DFT results

Task: estimate the LDA on rescaled PBEsol geometries result for the open step along [11-2] on the (111) surface of NiSi2 (nickel silicide) (fluorite structure, unreconstructed, full Si-Ni-Si trilayer termination, single-layer step on vicinal (597), terrace width 13.3 Å, second most stable edge in PBEsol at midpoint chemical potentials, lowest-coordinated edge atom 5-fold Si, 1 excess Si per period relative to bulk and terraces) (remark: such dipoles came out smaller than the few measured ones).
Answer: step dipole moment per period (positive if it lowers the work function) -0.283 D

Task: estimate the RPBE on rescaled PBEsol geometries result for the A step (close-packed, with a square microfacet) on the (111) surface of cubic Co (space group Fm-3m) (no reconstruction, monolayer-high, from the (223) vicinal surface with 9.9 Å wide terraces) (remark: such dipoles came out smaller than the few measured ones).
Answer: step dipole moment per period (positive if it lowers the work function) 0.203 D